compound	symmetry	theory	remark	DOS near EF (about ±0.4 eV) [states/eV per atom]
AlAsGaN	P3m1	r2SCAN	doubtful	0.093